{"compound": "α-cristobalite SiO2(101) with 4.9 single silanols per nm²", "system": "band of the bend of OH bonded to Si (mixed with the motion of the slab's own bonds; one mode per cell) at the reacting site before the step O-HfCl3* + H → O-HfCl2* + HCl (earlier: HfCl4 binds at O-H and loses Cl as HCl), 1.6 nm² cell", "method": "r2SCAN+rVV10", "remark": "less sure, as it couples to atoms that were held", "relative weight of the specified vibration in the band [%]": 59}